formula; symmetry; system; theory; remark; result
intermetallic HfVRuNi; P4mm; lattice parameters set to HfTiRuNi values; PBEsol+SOC; -; "density of states within about 0.2 eV of the Fermi level 1.106 states/eV per atom; largest spin moment on one atom 0.551 μB; largest orbital moment on one atom, in size 0.014 μB"
intermetallic VNbWRu₃; P4mm; ε_biax = +1.6% in the (001) plane; HSE06; -; density of states within about 0.2 eV of the Fermi level 0.522 states/eV per atom
AsBr₂La₂; P3̄m1; lattice parameters set to La₂PBr₂ values; r2SCAN+D3(BJ); -; density of states within about 0.2 eV of the Fermi level 0.327 states/eV per atom
intermetallic SnNi₃Au₃In₃; P3m1; -; TASK; -; density of states within about 0.2 eV of the Fermi level 0.424 states/eV per atom
titanium indium telluride Ti₂InTe₄; P2/m; lattice parameters set to Zr₂InTe₄ values; r2SCAN; -; "density of states within about 0.2 eV of the Fermi level 0.856 states/eV per atom; shear modulus (Hill average) 12.94 GPa; Young's modulus (Hill average) 31.24 GPa; Poisson's ratio (Hill average) 0.207; longitudinal speed of sound in a polycrystal 2.642 km/s; transverse speed of sound in a polycrystal 1.606 km/s"
intermetallic VFeCoPd; Pmmm; -; r2SCAN; doubtful; "density of states within about 0.2 eV of the Fermi level 0.521 states/eV per atom; mean Fermi velocity 3.322 10⁵ m/s; spin polarisation near the Fermi level -87.48 %; shear modulus (Hill average) 101.0 GPa; Young's modulus (Hill average) 251.0 GPa; largest spin moment on one atom 2.808 μB"
intermetallic CeAg₃Bi₂; P3̄m1; -; r2SCAN; -; "density of states within about 0.2 eV of the Fermi level 1.540 states/eV per atom; spin polarisation near the Fermi level 97.62 %; largest spin moment on one atom 0.928 μB"
intermetallic Li₂CdIn; F4̄3m; -; PBEsol; -; "density of states within about 0.2 eV of the Fermi level 0.251 states/eV per atom; mean Fermi velocity 11.05 10⁵ m/s"
WCu5; Amm2; -4.5% biaxial strain in the (100) plane, other dimensions held; EV93; -; density of states within about 0.2 eV of the Fermi level 0.491 states/eV per atom
intermetallic NiAgSn₂; P2₁/m; -4.5% [010] uniaxial strain; optPBE-vdW; -; density of states within about 0.2 eV of the Fermi level 0.372 states/eV per atom
Ag2Bi2SeS5; Cm; at 3 GPa; HSE06; doubtful: the average over energy may be far from the value at the Fermi level itself, and can even change the other way; density of states within about 0.2 eV of the Fermi level 0.365 states/eV per atom
SrPd5; F-43m; -; PBEsol; -; density of states within about 0.2 eV of the Fermi level 0.740 states/eV per atom
K2LiCuPbO4; Cm; -; LDA; -; density of states within about 0.2 eV of the Fermi level 0.321 states/eV per atom
intermetallic AgIn₅; Cmmm; ε_biax = +1.6% in the (100) plane; r2SCAN; -; "density of states within about 0.2 eV of the Fermi level 0.413 states/eV per atom; energy relative to the unstrained cell 2.542 meV/atom; mean in-plane stress, positive in tension 0.910 GPa"
MnP-type PdGe; Pnma; at 5 GPa; vdW-DF; -; density of states within about 0.2 eV of the Fermi level 0.240 states/eV per atom
intermetallic Sr₂Ga₂Bi; Cmmm; -; MS0; -; density of states within about 0.2 eV of the Fermi level 0.514 states/eV per atom